When an O atom (of a hydroxyl; neighbours Ga at 1.85 Å (which has 4 O), Zn at 1.99 Å (4 O); H at 0.975 Å; 0.98 Å from the defect) at an O vacancy holding two H (charge +2; as one H on metal and a hydroxyl; the missing O was bonded to 1 In, 1 Ga and 2 Zn; nearest metals Ga at 1.8 Å, In at 2.1 Å, Zn at 2.4 Å, Zn at 2.5 Å and In at 3.5 Å) in a-InGaZnO4 obtained at a quenching rate of 270 K ps⁻¹ is calculated with r2SCAN (remark: not checked against measurements; a learned potential made the glass; without the cell's charged background, about 0.2 eV higher per unit of positive charge; with the core hole its sign may differ), the initial-state ΔBE(O 1s) vs. the O mean in the defect-free film is 1.06 eV and the initial-state oxygen 1s core-electron binding energy minus that of the same atom without the defect is 1.50 eV.